Computed values

When the band of the Si-O stretch of OH bonded to Si (mixed with the bend of OH bonded to Si; motion of the slab's own bonds; 5 modes per cell) at the reacting site before the step O-H* + Hf(OEt)4 → O-Hf(OEt)3* + EtOH on OH-terminated α-cristobalite SiO2(101) with 4.9 single Si-OH groups per nm² (1.6 nm² cell) is calculated with r2SCAN+rVV10, the ⟨d⟩ of the stretching bonds is 1.630 angstrom, the axial component of the bond's Cartesian interatomic force constant is 26.4 eV/Å² and the share of the assigned vibration in the band is 51 %.